Simulation summary

orthorhombic Mg2CuIn3 [Cmcm, No. 63] | r2SCAN | hyperbolic spectral bandwidth Δ(ħω): 0.00 eV | average interband ε₂ between 800 and 2500 nm: 61
tetragonal Cu2MgSbSe4 [I-42m, No. 121] | r2SCAN+rVV10 | hyperbolic spectral bandwidth Δ(ħω): 0.12 eV | average interband ε₂ between 800 and 2500 nm: 4.8
orthorhombic LaZn5Al7 [Imm2, No. 44] | r2SCAN | hyperbolic spectral bandwidth Δ(ħω): 0.00 eV | average interband ε₂ between 800 and 2500 nm: 92
ScRh2In [P4/mmm] | r2SCAN | hyperbolic spectral bandwidth Δ(ħω): 0.00 eV | average interband ε₂ between 800 and 2500 nm: 40
tetragonal Sr2Ni4ZnSb3 [P-4m2, No. 115] | r2SCAN | hyperbolic spectral bandwidth Δ(ħω): 0.00 eV | average interband ε₂ between 800 and 2500 nm: 23
tetragonal ScPd5In4 [P4/mmm, No. 123] | r2SCAN | hyperbolic spectral bandwidth Δ(ħω): 0.00 eV | average interband ε₂ between 800 and 2500 nm: 23
orthorhombic Mg6Rh5Sn [Immm, No. 71] | r2SCAN | hyperbolic spectral bandwidth Δ(ħω): 0.00 eV | average interband ε₂ between 800 and 2500 nm: 44
monoclinic BaPt2SbAs [P21/m, No. 11] | r2SCAN | hyperbolic spectral bandwidth Δ(ħω): 0.00 eV | average interband ε₂ between 800 and 2500 nm: 26
Ca5AuGa4 [P4/mmm] | r2SCAN | hyperbolic spectral bandwidth Δ(ħω): 0.00 eV | average interband ε₂ between 800 and 2500 nm: 23
trigonal Zn4Ga2Al3 [P3m1, No. 156] | r2SCAN | hyperbolic spectral bandwidth Δ(ħω): 0.00 eV | average interband ε₂ between 800 and 2500 nm: 88
hexagonal Sr2Au3In6 [P-62m, No. 189] | r2SCAN | hyperbolic spectral bandwidth Δ(ħω): 0.00 eV | average interband ε₂ between 800 and 2500 nm: 48
tetragonal Ca2RuCu3Ge4 [P-4m2, No. 115] | r2SCAN | hyperbolic spectral bandwidth Δ(ħω): 0.00 eV | average interband ε₂ between 800 and 2500 nm: 31
tetragonal Y2Ni4Ge3Sb [P-4m2, No. 115] | r2SCAN | hyperbolic spectral bandwidth Δ(ħω): 0.00 eV | average interband ε₂ between 800 and 2500 nm: 27
YPdAg [I4mm] | r2SCAN | hyperbolic spectral bandwidth Δ(ħω): 0.00 eV | average interband ε₂ between 800 and 2500 nm: 27
Y3Ag5Zn6 [Immm] | r2SCAN | hyperbolic spectral bandwidth Δ(ħω): 0.00 eV | average interband ε₂ between 800 and 2500 nm: 50
orthorhombic MgNiSn3 [Cmmm, No. 65] | r2SCAN | hyperbolic spectral bandwidth Δ(ħω): 0.00 eV | average interband ε₂ between 800 and 2500 nm: 40